Calculated properties

ScAl$_{2}$ (P6$_{3}$/mmc, No. 194) by r²SCAN => colour CIELAB (L*) 83, colour CIELAB (a*) -2, colour CIELAB (b*) 6, colour CIELAB (C*) 6
Cu$_{2}$PdSi (I$\bar{4}$m2, No. 119) by r²SCAN => colour CIELAB (L*) 77, colour CIELAB (a*) 2, colour CIELAB (b*) 5, colour CIELAB (C*) 5
AgAu$_{5}$Si (P4/mmm, No. 123) by r²SCAN => colour CIELAB (L*) 88, colour CIELAB (a*) 0.00, colour CIELAB (b*) 14, colour CIELAB (C*) 14
Sc$_{3}$PS$_{2}$ (Immm, No. 71) by r²SCAN => colour CIELAB (L*) 46, colour CIELAB (a*) 11, colour CIELAB (b*) -13, colour CIELAB (C*) 17